When ScOsGe (space group P-62m, no. 189) (face: (0 0 1), rich: Ge) is calculated with r2SCAN meta-GGA, the surface energy of the lowest termination of (001) at the Ge-rich limit is 1.35 J/m².